Simulation summary

Compound; Symmetry; System; Theory; Remark; Result
O vacancy decorated with 2 Cl atoms near the amorphous Al2O3/amorphous InGaZnO4 interface; -; distance from interface 1 into the amorphous Al2O3: 0.6 Å; HSE06; "one site in one model; not checked against measurements"; energy required to remove 2 Cl as free atoms, with the charge staying at 0 7.25 eV
cubic LuAl3; Pm-3m; Al_i, most stable open-site configuration found, dumbbells excluded; RPBE + dilute-defect thermodynamics; not checked against measurements; "apparent activation energy of defect formation at 300 °C in the perfectly stoichiometric compound 1.63 eV; apparent activation energy of defect formation at 300 °C for a 0.2 at.% Al excess 1.29 eV; apparent activation energy of defect formation at 300 °C for a 0.2 at.% Lu excess 2.11 eV"
splitting of TaBr(g) into atomic tantalum and atomic bromine; -; -; PBE0-D3(BJ)//ωB97X-D3(BJ); "not checked against measurements; includes a large, rough spin-orbit shift; a ground state's spin is unsure; an atom's spin-orbit lowering may be too small"; BDE at 0 K 3.64 eV
low-density non-crystalline InGaZnO4 (mass density 4.75 g/cm³); -; "Zn atom (bonded to 4 O; 2.48 Å from the defect) at interstitial H (charge -1; as a hydroxyl; nearest metals Zn at 2.5 Å, In at 2.9 Å, Ga at 3.3 Å, Ga at 3.4 Å and Zn at 3.6 Å)"; r²SCAN; "not checked against measurements; a learned potential made the glass; it may ionize in a larger cell; metals trap two of the electrons, and in HSE06 such forms are almost never as stable as charge +1; without the cell's charged background, about 0.2 eV higher per unit of positive charge; with the core hole its sign may differ"; "initial-state contribution to the Zn 1s binding energy shift from the average over Zn atoms in the defect-free film -0.47 eV; initial-state zinc 1s core-electron binding energy minus that of the same atom without the defect -0.34 eV"
the Σ9 (221)[1-10] symmetric tilt grain boundary in CsCl-type IrAl; -; -; PBEsol with spin–orbit coupling + Landauer transport; "the same calculation in r2SCAN missed its lab check on pure metals' clean boundaries; may not be converged"; "AR 5.96 fΩ m²; average electron reflection coefficient 64.6 %; Landauer G/A 0.1084 ×10¹⁵ S/m²"
aqueous Si-O scission with F⁻ as the etching species (Si(OH)3-OSiH3 cluster for SiO2); -; 3 added explicit waters, c(etchant) = 1 mol/L, along the associative path; ωB97M-V/SMD//B3LYP-D4; this method missed its lab check; "gas-phase electronic energy component of the Gibbs free energy of activation at 25 °C -110.4 kJ mol⁻¹; ΔΔG‡_solv (continuum model, 25 °C) 87.7 kJ mol⁻¹; ZPE contribution to ΔG‡ at 25 °C 16.2 kJ mol⁻¹; thermal enthalpy component of the free energy barrier at 25 °C -6.6 kJ mol⁻¹; −TΔS contribution to ΔG‡ at 25 °C 70.2 kJ mol⁻¹"
W(CH3)2(ads) → W(CH2)(CH3)(ads) + H(ads) on the W(110) surface; -; -; RPBE//rev-vdW-DF2; -; forward activation barrier from the adsorbed reactant 0.44 eV
cobalt disilicide (CoSi2); -; (132) face, fluorite-type, no reconstruction, stepped surface with (111) terraces ending in a full Si-Co-Si layer, edge termination ranked third in stability by PBEsol at the midpoint of the chemical potential range, minimum coordination number 4 (on Co), Si-deficient by 1 atom per period with respect to the crystal and its terraces; RPBE on rescaled PBEsol geometries; not checked against measurements; WF 4.43 eV
initially clean AlN(10-10) with 2.2 adsorbed HBr molecules per nm²; -; surface unit cell of 0.93 nm²; rev-vdW-DF2//r2SCAN+rVV10; -; vacuum level shift relative to the unmodified surface, referenced to the electrostatic potential deep in the slab 0.90 eV
c-[C(C(C)(CH))CHCHC(CH2)CHCH]* + O* → c-[C(C(C)2)CHCHC(CH2)CHCH]* + OH* on Ru(0001); -; -; harmonic transition-state theory on RPBE//rev-vdW-DF2; -; "log10 of the site-normalized forward rate constant in s⁻¹ at unit coverages, 200 °C -2.0; log10 of the site-normalized forward rate constant in s⁻¹ at unit coverages, 300 °C 0.7; log10 of the site-normalized forward rate constant in s⁻¹ at unit coverages, 400 °C 2.6; common logarithm of the rate constant of the back reaction in s⁻¹ per site, at 300 °C and unit coverages 5.3"
amorphous SiO2 with 4.1 OH per nm²; -; band of the O-H stretch of weakly hydrogen-bonded OH bonded to Si (one mode per cell) at the reacting site after the step O-H* + SiCl4 → O-SiCl3* + HCl, 1.5 nm² cell; PBEsol; "one small patch, and a learned potential made the glass; the product may have lower forms"; average length of the bonds undergoing the stretching vibration 0.981 Å
gas-phase ion-pair formation e⁻ + GaMe2(NHMe) → GaMe2⁻ + NHMe⁺ (rearranged) + e⁻; -; -; B2GP-PLYP-D3(BJ)//ωB97X-D3(BJ); not checked against measurements; thermochemical threshold at 0 K 8.73 eV